Simulation summary

With PBEsol on HSE06 geometries, we obtain for the Sc_Si–Si_C complex in 4H-SiC (P63mc, hexagonal) (4H polytype, charge 0, spin 1/2, on the quasi-cubic site of C and the quasi-cubic site of Si, about C3v symmetry, nucleus: Sc with 4 C at 2.07 to 2.28 Å and 4 Si at 2.53 to 2.63 Å, part of the defect, 2.53 Å from the atom with the most spin) (remark: not checked against measurements) an e²qQ/h of ⁴⁵Sc of -26.9 MHz.
Calculations on the O_N–Sc_Al complex in wurtzite AlN (charge 0, spin 1/2, about C1 symmetry, nucleus: Sc with 3 N at 2.02 to 2.13 Å and 1 O at 2.14 Å, part of the defect and with the most spin) with r2SCAN on HSE06 geometries (remark: not checked against measurements) yield an e²qQ/h of ⁴⁵Sc of 21.9 MHz.
With r2SCAN on HSE06 geometries, we obtain for the Sc_Ga–N_i complex in α-GaN (charge +2, spin 1/2, about Cs symmetry, nucleus: Sc with 6 N at 2.02 to 2.40 Å, part of the defect, 2.36 Å from the atom with the most spin) (remark: not checked against measurements) an e²qQ/h of ⁴⁵Sc of -45.7 MHz.
Calculations on the Sc_Mg–Sc_Mg complex in rock-salt MgO (charge +1, spin 1/2, about D2h symmetry, nucleus: Sc with 6 O at 2.11 to 2.17 Å, part of the defect and with the most spin, mean of 2 alike) with DD-PBE0 on HSE06 geometries (remark: not checked against measurements) yield an e²qQ/h of ⁴⁵Sc of 1.82 MHz.
With DD-PBE0 on HSE06 geometries, we obtain for N on O's site next to Sc on Zr's site in monoclinic ZrO2 (P21/c) (charge -1, spin 1/2, on the O site with 4 Zr at a mean 2.21 Å, about C1 symmetry, nucleus: Sc with 6 O at 2.03 to 2.26 Å and 1 N at 2.56 Å, part of the defect, 2.56 Å from the atom with the most spin) (remark: not checked against measurements; this charge is never the stable one) an e²qQ/h of ⁴⁵Sc of -13.0 MHz.